r2SCAN+rVV10 run on glassy phosphosilicate network of composition Si32P4O74 with 0.125 P atoms per Si, reaction Si-O + H2 → Si-H + H-O of one molecule with one Si-O bond, for one 1.63 Å Si–O bond chosen for its low-energy transition state, attacked Si coordinated by 4 O, leaving O by 2 Si, Si–O–Si angle 127° (remark: the glass is a bond-switching model) finished: zero-point contribution to the precursor-state energy (referenced to the gas-phase molecule and pristine glass) = 0.04 eV, zero-point vibrational energy (ZPVE) correction to the saddle-point energy relative to the free molecule and the gas-free glass = 0.11 eV, zero-point energy correction to the reaction energy (relative to the free gas and the empty glass) = 0.24 eV
r2SCAN+rVV10 run on densified vitreous SiO2, reaction Si-O + HF → Si-F + H-O of one molecule with one Si-O bond, for one 1.65 Å Si–O bond chosen for its low-energy transition state, attacked Si coordinated by 4 O, leaving O by 2 Si, Si–O–Si angle 123° (remark: the glass is a bond-switching model) finished: zero-point contribution to the precursor-state energy (referenced to the gas-phase molecule and pristine glass) = 0.08 eV, zero-point vibrational energy (ZPVE) correction to the saddle-point energy relative to the free molecule and the gas-free glass = 0.01 eV, zero-point energy correction to the reaction energy (relative to the free gas and the empty glass) = 0.09 eV
r2SCAN+rVV10 run on amorphous SiBCN with 8% H (modelled as Si28B24N54C8H10), reaction B-N + H2O → B-OH + H-N of one molecule with one B-N bond, at one 1.49 Å bond picked as typical, with the attacked B bonded to 2 N and 1 C, and the leaving N to 1 B and 2 Si at angles of 104° and 129° to the bond (remark: the glass is a bond-switching model; this glass's gap and easiest reactions may be those of defects) finished: zero-point contribution to the precursor-state energy (referenced to the gas-phase molecule and pristine glass) = 0.08 eV, zero-point vibrational energy (ZPVE) correction to the saddle-point energy relative to the free molecule and the gas-free glass = -0.01 eV, zero-point energy correction to the reaction energy (relative to the free gas and the empty glass) = 0.15 eV
r2SCAN+rVV10 run on hydrogenated amorphous silicon carbonitride (SiCN:H) with 39% H (modelled as Si36N22C28H54), reaction Si-CH3 + HBr → Si-Br + CH4 of one molecule with one Si-CH3 bond, at one 1.86 Å bond picked as typical, with the attacked Si bonded to 2 N and 2 C, and the leaving C to 3 H and 1 Si at angles of 110°, 110° and 113° to the bond (remark: the glass is a bond-switching model) finished: zero-point contribution to the precursor-state energy (referenced to the gas-phase molecule and pristine glass) = 0.05 eV, change in zero-point energy on reaction, from the free gas and the empty glass to the reacted glass and the free by-product = 0.09 eV